Computed values

Task: estimate the rev-vdW-DF2 result for PbBr2 (Cmce) ((001) plane strained biaxially by +3%).
Answer: elastic strain energy 5.206 meV atom⁻¹ and mean biaxial stress (tension positive) 0.778 GPa

Q: What does PET-OMat-S (machine-learned potential) give for La4Mn3FeSi4 (Pmm2) ((001) plane strained biaxially by -1.5%)?
A: The elastic strain energy is 2.572 meV atom⁻¹ and the mean biaxial stress (tension positive) is -1.246 GPa.